Calculated properties

PBEsol with spin–orbit coupling run on L1₁-ordered PtCu finished: a-axis plasma energy = 7.2 eV, c-axis plasma frequency = 4.3 eV
r2SCAN meta-GGA run on hexagonal Y3Mg3PdGe2 (space group P-62m) finished: a-axis plasma energy = 1.6 eV, c-axis plasma frequency = 3.4 eV
PBEsol with spin–orbit coupling run on Ca2ZrIr3 (space group P63/mmc) finished: plasma energy ħω_p = 2.6 eV, rms Fermi velocity = 0.24 ×10⁶ m/s, total density of states at EF (spin up + spin down) = 0.89 per eV per atom, electron–phonon mass-enhancement parameter λ = 1.34, transport EPC parameter = 1.23, energy below which phonons contribute 50% of the transport coupling constant λtr = 8.2 meV
r2SCAN meta-GGA run on B2 YbZn finished: plasma energy ħω_p = 4.4 eV, rms Fermi velocity = 0.44 ×10⁶ m/s, ω_log = 10 meV, ħω̄_2 = 12 meV, λ⟨ω²⟩ = 22 meV², λ-weighted median phonon energy = 12 meV
PBEsol with spin–orbit coupling run on TaIrGa (space group P-62m) finished: a-axis plasma energy = 2.4 eV, c-axis plasma frequency = 4.3 eV
PBEsol with spin–orbit coupling run on NiAs-type PtSb (space group P63/mmc) finished: a-axis plasma energy = 6.2 eV, c-axis plasma frequency = 5.7 eV
r2SCAN meta-GGA run on trigonal YScPt2Ga2 (space group P-3m1) finished: a-axis plasma energy = 4.8 eV, c-axis plasma frequency = 5.5 eV
PBEsol with spin–orbit coupling run on hexagonal LaPdPb (space group P-62m) finished: plasma energy ħω_p = 2.2 eV, rms Fermi velocity = 0.37 ×10⁶ m/s, total density of states at EF (spin up + spin down) = 0.31 per eV per atom, electron–phonon mass-enhancement parameter λ = 0.19, transport EPC parameter = 0.20, energy below which phonons contribute 50% of the transport coupling constant λtr = 9.4 meV
r2SCAN meta-GGA run on hexagonal PrAuIn (space group P-62m) finished: a-axis plasma energy = 2.1 eV, c-axis plasma frequency = 4.4 eV
PBEsol with spin–orbit coupling run on tetragonal LaPtGa6 (space group P4/mmm) finished: plasma energy ħω_p = 4.4 eV, rms Fermi velocity = 0.66 ×10⁶ m/s, total density of states at EF (spin up + spin down) = 0.31 per eV per atom, electron–phonon mass-enhancement parameter λ = 0.44, transport EPC parameter = 0.43, energy below which phonons contribute 50% of the transport coupling constant λtr = 11 meV
r2SCAN meta-GGA run on L21 ScCu2Al finished: plasma energy ħω_p = 5.2 eV, rms Fermi velocity = 0.64 ×10⁶ m/s, total density of states at EF (spin up + spin down) = 0.36 per eV per atom, electron–phonon mass-enhancement parameter λ = 0.30, transport EPC parameter = 0.32, energy below which phonons contribute 50% of the transport coupling constant λtr = 13 meV
r2SCAN meta-GGA run on tetragonal LuAu4 (space group I4/m) finished: plasma energy ħω_p = 5.3 eV, rms Fermi velocity = 0.86 ×10⁶ m/s, ω_log = 8.6 meV, ħω̄_2 = 10 meV, λ⟨ω²⟩ = 26 meV², λ-weighted median phonon energy = 8.5 meV
r2SCAN meta-GGA run on cubic Ti7TaC8 (space group Fm-3m) finished: plasma energy ħω_p = 4.5 eV, rms Fermi velocity = 0.70 ×10⁶ m/s, total density of states at EF (spin up + spin down) = 0.16 per eV per atom, electron–phonon mass-enhancement parameter λ = 0.30, transport EPC parameter = 0.34, energy below which phonons contribute 50% of the transport coupling constant λtr = 63 meV
DFT (PBEsol) run on trigonal Fe3Co4Ge2 (space group P-3m1) finished: spin-resolved plasma frequency (majority channel) = 4.8 eV, density of states at the Fermi energy in the majority spin channel = 0.21 per eV per atom, electron-phonon coupling strength in the majority-spin channel = 0.19, transport e-ph coupling strength of majority-spin electrons = 0.20, plasma frequency of the minority-spin carriers = 1.6 eV, minority-spin DOS at EF = 0.32 per eV per atom
r2SCAN meta-GGA run on MoRhP (space group Pnma) finished: a-axis plasma energy = 2.0 eV, ωp (E ∥ b) = 3.0 eV, c-axis plasma frequency = 1.9 eV
r2SCAN meta-GGA run on trigonal ErAl2Ge2 (space group P-3m1) finished: plasma energy ħω_p = 5.0 eV, rms Fermi velocity = 0.84 ×10⁶ m/s, ω_log = 15 meV, ħω̄_2 = 21 meV, λ⟨ω²⟩ = 140 meV², λ-weighted median phonon energy = 14 meV
r2SCAN meta-GGA run on hexagonal CaNiAl9 (space group P6_3/mmc) finished: plasma energy ħω_p = 4.7 eV, rms Fermi velocity = 0.73 ×10⁶ m/s, total density of states at EF (spin up + spin down) = 0.28 per eV per atom, electron–phonon mass-enhancement parameter λ = 0.34, transport EPC parameter = 0.34, energy below which phonons contribute 50% of the transport coupling constant λtr = 21 meV
r2SCAN meta-GGA run on B2 MgAg (space group Pm-3m) finished: plasma energy ħω_p = 8.6 eV, rms Fermi velocity = 1.38 ×10⁶ m/s, ω_log = 13 meV, ħω̄_2 = 18 meV, λ⟨ω²⟩ = 77 meV², λ-weighted median phonon energy = 10 meV
r2SCAN meta-GGA run on orthorhombic Zr4CO (space group Pnc2) finished: plasma energy ħω_p = 2.2 eV, rms Fermi velocity = 0.22 ×10⁶ m/s, total density of states at EF (spin up + spin down) = 0.62 per eV per atom, electron–phonon mass-enhancement parameter λ = 0.64, transport EPC parameter = 0.66, energy below which phonons contribute 50% of the transport coupling constant λtr = 19 meV
PBEsol with spin–orbit coupling run on tetragonal Mg2Pt (space group I4/mcm) finished: plasma energy ħω_p = 4.6 eV, rms Fermi velocity = 0.70 ×10⁶ m/s, ω_log = 16 meV, ħω̄_2 = 22 meV, λ⟨ω²⟩ = 86 meV², λ-weighted median phonon energy = 19 meV
PBEsol with spin–orbit coupling run on antifluorite diiridium phosphide finished: plasma energy ħω_p = 7.2 eV, rms Fermi velocity = 0.86 ×10⁶ m/s, total density of states at EF (spin up + spin down) = 0.38 per eV per atom, electron–phonon mass-enhancement parameter λ = 0.29, transport EPC parameter = 0.30, energy below which phonons contribute 50% of the transport coupling constant λtr = 16 meV
r2SCAN meta-GGA run on tetragonal V2H (divanadium hydride) (space group I4_1/amd) finished: plasma energy ħω_p = 5.2 eV, rms Fermi velocity = 0.37 ×10⁶ m/s, total density of states at EF (spin up + spin down) = 0.70 per eV per atom, electron–phonon mass-enhancement parameter λ = 0.67, transport EPC parameter = 0.67, energy below which phonons contribute 50% of the transport coupling constant λtr = 28 meV
PBEsol with spin–orbit coupling run on tetragonal La3Ta2N6 (space group I4/mmm) finished: plasma energy ħω_p = 2.7 eV, rms Fermi velocity = 0.39 ×10⁶ m/s, total density of states at EF (spin up + spin down) = 0.26 per eV per atom, electron–phonon mass-enhancement parameter λ = 0.78, transport EPC parameter = 0.77, energy below which phonons contribute 50% of the transport coupling constant λtr = 17 meV
PBEsol with spin–orbit coupling run on tetragonal NiIrZn2 (space group P4/mmm) finished: plasma energy ħω_p = 5.1 eV, rms Fermi velocity = 0.64 ×10⁶ m/s, ω_log = 12 meV, ħω̄_2 = 16 meV, λ⟨ω²⟩ = 31 meV², λ-weighted median phonon energy = 12 meV